Si2Cl6(ads) → SiCl2SiCl3(ads) + Cl(ads) on clean Si-terminated ZrSi2(021), axes c < a < b was studied in harmonic transition-state theory on RPBE//rev-vdW-DF2 (remark: DFT didn't follow the whole path), where its lg(k_rev/s⁻¹) at 300 °C, site-normalised, unit coverages equals -2.5 and its log10 of the reactive uptake coefficient per gas-surface collision at T = 300 °C equals -15.9.